Simulation summary

Compound & Space group & Theory & Remark & Result \\
\hline
Ni$_{5}$GeGa & P4/mmm & HSE06 & - & formation energy from the elements -0.15 eV per atom \\
PtPdSr$_{6}$Ba$_{4}$ & C2/m & PET-OMAD-S (machine-learned potential) & - & bulk modulus 13 GPa \\
Sc2AgGa & P4/mmm & r²SCAN & - & cell volume per atom 19.4 A^3/atom \\
Rb3YI6 & R-3 & r²SCAN & doubtful & directionally averaged hole effective mass (harmonic mean) 1.040 mₑ \\